First-principles data

crystal	space group	system	method	remark	result
Be15Al4O21	P31m	-	DD-RSH-CAM	-	calculated band gap 10.93 eV
Ba2Pd3Ag14(21-31) surface	R-3m	-	r2SCAN	-	surface energy 0.95 J/m2
TcSi24O47	P1	-	r2SCAN	-	density 2.73 g/cm³; energy above competing phases 85 meV/atom; cohesive energy 6.38 eV/atom
Mg11V10O21	Cm	-	r2SCAN	-	net magnetic moment 0.00 μB/atom
NH4Cd2ClF4	Pnma	-	r2SCAN	-	bulk modulus 47 GPa
Ga15ReN16	I-43m	-	r2SCANh	-	formation energy -0.50 eV/atom
LaRuPtSi2	P4/nmm	-	r2SCAN	-	mean energy of a set of vacancies 1.68 eV
Ba7Ag8C32	Pmmm	-	r2SCAN+rVV10	-	shear modulus 53 GPa; Young's modulus 131 GPa
Mg16Sb8N23F	P1	start: r²SCAN	GW (G0W0@r2SCAN)	-	calculated band gap 2.89 eV
La2O3(01-12) surface	R-3c	-	r2SCAN	-	surface energy 0.78 J/m2
LaInSe2	R-3m	-	r2SCAN+rVV10	-	density 5.47 g/cm³; energy above competing phases 106 meV/atom; cohesive energy 4.60 eV/atom
Th13O14Te12	I4/mmm	-	r2SCAN+rVV10	-	bulk modulus 78 GPa
CsGe	P-43n	-	r2SCAN	-	bulk modulus 13 GPa
Sr7Mg5Si8O28	P1	-	MS2	-	volume 13.6 Å³/atom
Rb2AlBO4	F-43m	-	r2SCAN	-	bulk modulus 131 GPa
La2NiHfO6(010) surface	P21/c	against: Si	band alignment (HSE06, as a correction to r2SCAN+U+rVV10)	about 1.2 eV more on a face of like energy	barrier for electrons from silicon by HSE06 at the most stable face 3.36 eV
K4Na2(O2)3	Pbca	-	HSE06+D3	-	volume 16.1 Å³/atom
TlSe-type TlInS2(100) surface	I4/mcm	-	r2SCAN+rVV10	-	surface energy 0.35 J/m2
Ca5Pb2O8(011) surface	Immm	-	r2SCAN	-	surface energy 0.91 J/m2
Cs2MgBr2Cl2	I4/mmm	-	r2SCAN+rVV10	-	shear modulus 8 GPa; Young's modulus 20 GPa
tetragonal BaCN2(112) surface	-	-	r2SCAN	-	surface energy 0.50 J/m2
ScNbRu2(210) surface	F-43m	-	r2SCAN	perhaps lowered by a distortion	surface energy 1.51 J/m2
Hf6Be2PbSi4Te2	Cmmm	-	r2SCAN+rVV10	-	net magnetic moment 0.00 μB/atom
LiAlNb2TeSe3Cl3(0001) surface	R3	-	r2SCAN+rVV10	-	surface energy 0.07 J/m2